Computed values

Task: estimate the SCAN+rVV10 result for Hf2TiGe2 [P4/mbm].
Answer: ΔE_f -0.78 eV per atom

Q: What does DFT (PBEsol) give for CdZnPdK₂Cl₈ [Cm]?
A: The ΔE_f is -1.26 eV per atom.

Task: estimate the HSE06 hybrid DFT result for NaFr₂AsBr₆ [Fm-3m].
Answer: ΔE_f -1.34 eV per atom

Task: estimate the DFT (PBEsol) result for Mn₂Ga₅ intermetallic [P4/mbm].
Answer: ΔE_f -0.16 eV per atom

Task: estimate the r²SCAN-L result for Y₅ZrSb₆ (yttrium zirconium antimonide) [C2/m] (remark: doubtful: it includes the strain energy of another functional's geometry).
Answer: ΔE_f -1.21 eV per atom

Q: What does vdW-DF2 give for Pd₅Se₄ (palladium selenide) [P2₁/c] (remark: doubtful: it includes the strain energy of another functional's geometry)?
A: The ΔE_f is -0.09 eV per atom.

Q: What does r2SCAN meta-GGA give for CSn₂Pb [Pmn2₁]?
A: The ΔE_f is 0.66 eV per atom.

Task: estimate the r2SCAN meta-GGA result for Ti₂CoIrRh₂ intermetallic [P2/c].
Answer: ΔE_f -0.60 eV per atom